| Formula | Symmetry | Case | Method | Surface energy [J/m²] |
|---|---|---|---|---|
| ordered GaSb₀.₂₅As₀.₇₅(331) | P4̄3m, No. 215 | - | r2SCAN+rVV10 | 0.92 |
| Ca₂Cu₃SbO₆(101̄0) | R3̄c, No. 167 | - | DFT-r2SCAN | 1.08 |
| HgZn3O4 | Pmn21 | (210) surface | DFT-r2SCAN | 0.86 |
| LuSnSbO6 | P312 | (0001) surface | DFT-r2SCAN | 1.40 |